DFT results

Compound; Symmetry; Method; Volume [Å³/atom]
LaAgAuGa2; #129; HSEsol; 21